| Compound | Symmetry | System | observed | Functional | Remark | Result |
|---|---|---|---|---|---|---|
| Ni2MnGa | I4/mmm | - | Ni2MnGa (phase not stated): saturation moment per atom = 1.04 μB (ground-state moment) | PBEsol+SOC | - | net moment 1.00 μB per atom |
| BaRh2In | P63/mmc | (10-10) face, 4.0 Å film | - | BEEF-vdW | - | work function 3.04 eV |
| Pd3Te2Se2 | Cm | - | - | r2SCAN+D3(BJ) | - | density of states within about 0.4 eV of the Fermi level 0.407 states/eV per atom; energy of mixing from Pd3Te4 and Pd3Se4 in the R-3m structure 1.821 meV/atom |
| K2PbZrSe4 | P2/m | neutral lead vacancy, 32-atom cell, from the pure elements | - | HSE06 | doubtful: it includes the strain energy of another functional's geometry | defect formation energy 3.00 eV |